Calculated properties

Task: estimate the r2SCAN+rVV10 result for the reaction [C5H7O2]* + RuO4 → [C5H7O2]O2RuO2* at a full inhibitor layer of acetylacetone (enol) (bound by Hacac + NH2* → C5H7O2* + NH3; 3.4 per nm²), less one molecule per cell, on amorphous Si3N4 with 4.3 NH2 and 4.3 NH per nm² (1.16 nm² cell) (remark: an unconfirmed saddle; one patch of a glass that a learned potential made; the slab has a lower form).
Answer: shorter of the two reacting C-O distances at the TS 2.01 angstrom and transition-state C-O distance of the reacting pairs, longer of the two 2.04 angstrom